Computed values

splitting of Mo(CH2CHCHCH2)(CH2CHCCH2)* into Mo(CH2CHCHCH2)* and CH2CHCCH2* on the (110) face of molybdenum with preadsorbed oxygen at 8.0 × 10¹⁴ cm⁻², surface cell area 1.12 nm² by rev-vdW-DF2 (remark: this method puts whole depositions too far uphill; the layer rearranges into a higher form than its reference, and a lower one may exist) -> ΔE_rxn (species adsorbed separately) 0.04 eV